splitting of surface-bound MoOCl$_3$ into surface-bound MoOCl$_2$ and one chlorine adatom on the molybdenum/silicon-terminated (110) face of tetragonal MoSi$_2$ by harmonic transition-state theory on r2SCAN+rVV10//rev-vdW-DF2 (remark: the same calculation in rev-vdW-DF2 missed its lab check on barriers) → log10 of the forward rate coefficient in s⁻¹ at 200 °C 9.9, log10 of the forward rate coefficient in s⁻¹ at 300 °C 10.4, log10 of the forward rate coefficient in s⁻¹ at 400 °C 10.8, log10 of the reverse reaction rate per site in s⁻¹ at unit coverages and 300 °C 11.0, log10 of the fraction of gas-phase collisions with the surface that lead to reaction at 300 °C 0.0
pair of neutral B and Tl atoms in vacuum, lowest state found, repulsive part of V(R), classical collision of moving B with stationary Tl, lab-frame projectile energy by scalar-relativistic r2SCAN (remark: not checked against measurements) → S$_n$ at 105 eV 28.3 eV Å², S$_n$ at 316 eV 49.1 eV Å², S$_n$ at 1053 eV 79.1 eV Å², S$_n$ at 3159 eV 107 eV Å²
a-HfO$_2$ with an areal fluorine density of 6.7×10¹⁴ cm⁻², reaction Hf* + 4 F* + 2 C2H6(g) → Hf vacancy + HfF2(C2H5)2(g) + 2 HF(g) at a top Hf atom (originally bonded to 5 F and 1 O), 1.19 nm² supercell by r2SCAN+rVV10 (remark: this method missed its lab check on which materials etch; one patch of a glass that a learned potential made; the surface is metastable, as it has a lower form) → overall energy of reaction per atom etched 9.17 eV
fully passivated Si(100)-2×1 with one NH$_2$ on each dimer atom along one side of the row and one H on each along the other, band of the Mo-Cl stretch of Cl bonded to Mo (mixed with the wag of NH2 bonded to Si; 2 modes per cell) at the reacting site after the step N-H* + MoO2Cl2 → N-MoO2Cl* + HCl, 1.2 nm² surface cell by DFT-PBEsol (remark: the product may have lower forms) → intensity-weighted band centre (harmonic) 422 cm⁻¹
antipolar orthorhombic (Pbca) HfO2 with Zr on 25% of the cation sites, with the dopants filling adjacent cation planes in turn, normal to the polar phase's c axis, unstrained Hf$_{24}$Zr$_8$O$_{64}$ supercell by r2SCAN+rVV10 (remark: not checked against measurements) → E − E_Pca2_1 -18.2 meV per formula unit
gaseous Si(vinyl)Cl, name: chloro(vinyl)silicon by B2GP-PLYP-D3(BJ)//ωB97X-D3(BJ) (remark: not checked against measurements) → vertical IE 8.88 eV, adiabatic ionization potential 8.42 eV, vertical EA 0.77 eV, electron affinity (adiabatic) 1.06 eV, vertical detachment energy of the anion 1.21 eV
(2×2)-O_hcp/Ru(0001) at θ_O = 0.25, C atom (in CF; bonded to F, and to 3 Ru of the surface) of reacted CF2 (split into CF (on Ru) and F (on Ru)), areal coverage of 0.99 per square nanometer by r2SCAN+rVV10 (remark: other products may be lower) → interatomic distance between bonded C and F atoms 1.31 angstrom, closest C–Ru contact distance to the surface 1.98 angstrom, longest C–Ru bond length to the surface 2.02 angstrom, vertical distance above the highest heavy atom of the adsorbate-free surface 0.2 angstrom
bare Ir(111), B atom (bonded to 3 H, and to 3 Ir of the surface) of intact adsorbed BH3, coverage 0.98 per nm² by RPBE ΔSCF on r2SCAN+rVV10 geometries (remark: not checked against measurements; at best metastable, as a reacted form is lower) → XPS chemical shift of B 1s vs. B bonded to 3 H in BH$_3$(g) (adsorbate-free surface work function added) -3.43 eV
InAs:Te (F-43m, N_Te = 5.6×10²⁰ cm⁻³, 3.12% of As sites), periodic dopant array, charge state q = 0, cell fixed to the undoped r2SCAN+rVV10 lattice, no SOC by DFT-r2SCAN (remark: not checked against measurements; the sampled k-points may miss some valleys) → E$_F$ − E$_{CBM}$ of the pure host at equal electron concentration with a homogeneous compensating background charge 1.312 eV
InGaZnO$_4$ in the amorphous phase, O atom (bonded to 1 In, 2 Ga and 1 Zn; 3.07 Å from the defect) at an O vacancy holding one H (charge +1; as H on metal; the missing O was bonded to 1 In, 2 Ga and 1 Zn; nearest metals Zn at 2.0 Å, Ga at 2.2 Å, In at 2.3 Å, Zn at 3.3 Å and Ga at 3.4 Å) by DFT-r2SCAN (remark: not checked against measurements; a learned potential made the glass; includes a lasting rearrangement of the glass; without the cell's charged background, about 0.2 eV higher per unit of positive charge; with the core hole its sign may differ) → initial-state O 1s core-level binding energy shift relative to the O average in the defect-free film -0.03 eV, initial-state O 1s core-level binding energy shift relative to the same atom in the defect-free structure 0.23 eV
the gas-phase dissociation IrCp(CO)2⁻ → IrCp(CO)⁻ + CO by ωB97M-V//ωB97X-D3(BJ) (remark: not checked against measurements) → dissociation energy D_0 1.36 eV
adsorbed CH$_3$NCNCH$_3$ on the Si-terminated (111) surface of CoSi$_2$ at a preadsorbed Si coverage of 16.1 atoms nm⁻², supercell area of 1.12 nm² by rev-vdW-DF2 → d(C_ads–Si_surf), shortest 2.01 angstrom, d(N_ads–Si_surf), shortest 1.77 angstrom, longest intra-adsorbate C-N bond length 1.47 angstrom
the reaction Mo(NH3)Cl* → Mo(HCl)(NH2)* on Mo/N-terminated β-Mo2N(001) by optB88-vdW//rev-vdW-DF2 (remark: the same calculation in rev-vdW-DF2 missed its lab check; only an estimate, as no saddle converged) → reaction barrier measured from the adsorbed reactant 2.06 eV
product complex of the gas-phase reaction Al(CH3CH(CH3)O)(CH3)2 + SiF(OH)(OSiH3)2 → Al(OSiF(OSiH3)2)(CH3)2 + CH3CH(CH3)OH, singlet; second reactant: a molecular model of a silanol beside a fluoride; surface modeled: silica by ωB97M-V//ωB97X-D3(BJ) (remark: not checked against measurements) → enthalpy at 298 K with respect to the infinitely separated reactants -148.2 kJ mol⁻¹
gas-phase reaction Ta(nPr)F4 → TaHF4 + propene by ωB97M-V//PBE0-D3(BJ) (remark: not checked against measurements; the saddle lies below the separated products) → H$_{TS}$ − H$_{reactants}$ at 298 K, single step 124.5 kJ mol⁻¹, G$_{TS}$ − G$_{reactants}$ at 298 K and 1 bar, single step 128 kJ mol⁻¹, G$_{TS}$ − G$_{reactants}$ at 500 K and 1 bar, single step 130 kJ mol⁻¹, G$_{TS}$ − G$_{reactants}$ at 700 K and 1 bar, single step 132 kJ mol⁻¹
a free-standing (-101) film of 8 cation layers cut from monoclinic (P21/c) ZrO2, 1×2 cell, bare by one-shot HSE06 on r2SCAN+rVV10 orbitals and geometries (remark: not checked against measurements; the k-mesh can miss a band edge) → two-surface average ionization energy (IE) 7.47 eV, electron affinity χ (two-surface average) 1.92 eV, calculated bandgap energy (counting any surface states) 5.55 eV
decomposition of surface-bound SiH$_3$Cl to surface-bound SiH$_2$Cl and hydrogen adatom on W(110) by r2SCAN+rVV10//rev-vdW-DF2 (remark: the same calculation in rev-vdW-DF2 missed its lab check; it probably has a faster way to split) → reaction barrier measured from the adsorbed reactant 0.02 eV, transition-state energy referenced to the vapour-phase reactant -3.20 eV
titanium-doped Hf$_{0.5}$Zr$_{0.5}$O$_2$ in the polar Pca2_1 phase, Ti on 6.25% of cation sites, -3% biaxially strained (001) film, disorder represented by a single Hf$_{15}$Zr$_{15}$Ti$_2$O$_{64}$ SQS, concerted polarization flip, polar and spacer layers exchanging roles by r2SCAN+rVV10 → volume per cation site at the transition state 31.86 Å³, calculated bandgap energy (at the transition state) 3.44 eV
substrate-free 1L 2H-WSe$_2$ with one Br adatom by dielectric-dependent range-separated hybrid r2SCAN (remark: a charge is only barely stable) → lowest-energy charge state for a mid-gap Fermi level -1 e, maximum stable defect charge q$_{max}$ 1 e, lowest thermodynamically stable charge state -1 e
the reaction Mo(N(CH3)2)* + H* → Mo* + HN(CH3)2* on Mo(110) by harmonic transition-state theory on optB88-vdW//rev-vdW-DF2 (remark: the same calculation in rev-vdW-DF2 missed its lab check on barriers; the saddle is only one stage's, and another may be higher; DFT didn't follow the whole path) → log10 of the forward rate constant in s⁻¹ at 200 °C, per site at unit coverages 0.0, log10 of the forward rate constant in s⁻¹ at 300 °C, per site at unit coverages 2.4, log10 of the forward rate constant in s⁻¹ at 400 °C, per site at unit coverages 4.1, log10 of the reverse reaction rate per site in s⁻¹ at unit coverages and 300 °C 8.5
bulk solid Mn(SiCl$_3$)(CO)$_5$, molecular crystal, sp. gr. P21/c, Z(primitive) = 8 by r2SCAN-D4//rev-vdW-DF2 (remark: the same calculation in rev-vdW-DF2 missed its lab check on differences between like compounds) → energy of sublimation in the static-lattice approximation 88.0 kJ mol⁻¹, enthalpy of sublimation at 298 K 82.0 kJ mol⁻¹, change in D4 dispersion energy on sublimation (static, gas minus crystal) 54.1 kJ mol⁻¹
one He atom on free-standing graphene with a six-atom hole (one ring) whose 6 rim atoms are replaced by O, in its physisorption well by r2SCAN+rVV10 → vertical distance from the central plane of the sheet 1.75 angstrom, lateral distance from the defect center 0.04 angstrom, atoms-in-molecules (Bader) charge of the helium atom 0.00 e, shortest guest–sheet He–O distance 3.28 angstrom, largest atomic shift in the 2D host lattice 0.00 angstrom, net magnetic moment 0.00 μB
non-crystalline In–Ga–Zn oxide with [In]:[Ga]:[Zn] = 2:1:3, In atom (bonded to 6 O; 3.94 Å from the defect) at interstitial H (charge -1; as H on metal; nearest metals Zn at 1.6 Å, Zn at 1.9 Å, Zn at 2.8 Å, Zn at 3.0 Å and In at 3.1 Å) by LAK on r2SCAN geometries (remark: such values missed their lab check, which had only other elements; a learned potential made the glass; the structure isn't a minimum in HSE06; usually not the lowest form at this charge) → ¹¹⁵In NMR quadrupolar coupling parameter C_Q 195 MHz
α-Al2O3, Bi on Al's site, neutral, averaged over directions by HSE06 (partly with r2SCAN force constants) + T-matrix and Boltzmann transport (remark: the same calculation in r2SCAN missed its lab check; may not be converged in the phonon mesh) → defect concentration at which κ$_{latt}$(300 K) is 10% below its defect-free value 1.2e+19 per cm³, defect concentration at which κ$_{latt}$(300 K) is 50% below its defect-free value 1.9e+20 per cm³
pseudomorphic W on bare WC(0001), ending in W by RPBE (remark: the same calculation in r2SCAN+rVV10 missed its lab check on wetting) → ΔE$_f$ (ML 1) per atom vs. unstrained bulk metal, negative for wetting 0.54 eV, layer-resolved formation energy per atom, ML 2, relative to unstrained bulk metal 0.16 eV, layer-resolved formation energy per atom, ML 3, relative to unstrained bulk metal 0.32 eV, energy per unit area to cover the bare substrate with one monolayer taken from the bulk metal 1.18 J/m2, adsorption energy per atom of the first monolayer, free-atom reference (positive = exothermic) 7.12 eV
Ni(CO)$_4$* on Al/Ni-terminated NiAl(110) precovered with 4.3 C$_2$H$_5$/nm², supercell area of 0.94 nm² by rev-vdW-DF2 (remark: this method missed its lab check on clean surfaces) → E$_{ads}$ (negative if bound) -0.28 eV
gaseous IrHF, name: fluorohydridoiridium by B2GP-PLYP-D3(BJ)//ωB97X-D3(BJ) (remark: not checked against measurements) → vertical detachment energy of the anion 2.83 eV
interstitial N at the metastable form of the coincidence interface of C54 TiSi2(001) with N-terminated TiN(111), interfacial area of 1.38 nm² per solute, 7:19 surface-cell matching, rotated 4.2°, strains of -3.1% and -3.6% applied to TiN, a the shortest and c the longest lattice axis by RPBE (remark: not checked against measurements; an idealized interface, with no sites tried inside the TiN; the clean interface may be only metastable) → segregation energy for the energetically preferred site, interstitial solute in bulk TiSi$_2$ as reference (negative = stable segregation) -1.59 eV
NiSi$_2$ (fluorite, C1), Σ11 (113)[1$\bar{1}$0] symmetric tilt GB, C on Si site, one solute per 0.72 nm² of boundary area by RPBE (remark: not checked against measurements) → solute-induced change in the work of separation per solute atom in the Rice-Wang model, lowest-energy site on either fracture surface (negative = embrittling) 0.61 eV
gas-phase reaction Ti(CH2tBu)Cl3 → TiCl3 + CH2tBu by a collision-limit estimate on ωB97M-V//PBE0-D3(BJ) (remark: not checked against measurements; unsure, as CCSD(T) disagrees) → upper limit of log10 k∞ (k∞ in s⁻¹) at 200 °C -2.0, upper limit of log10 k∞ (k∞ in s⁻¹) at 300 °C 1.8, upper limit of log10 k∞ (k∞ in s⁻¹) at 400 °C 4.5
wurtzite AlN with Y on 16.7% of the cation sites, (0001) film at -3% biaxial strain, one quasi-random Al40Y8N48 cell, lowest unconstrained path found for polarization reversal in 48 formula units by DFT-r2SCAN (remark: not checked against measurements) → ferroelectric switching energy barrier 59.3 meV per formula unit
silicon nitride Si-N scission by OH⁻ with N(CH$_3$)$_4$⁺ (aqueous, cluster model Si(NHSiH$_3$)$_3$-NH$_2$), 3 additional explicit water molecules, 1 M preassociated etchant, associative pathway by B3LYP-D4/C-PCM (remark: this method missed its lab check; ωB97M-V's Si-N barriers are far below those from measured etch rates) → ΔG(lower → upper point) at T = 25 °C using the barrier-determining pair from ωB97M-V 58.6 kJ mol⁻¹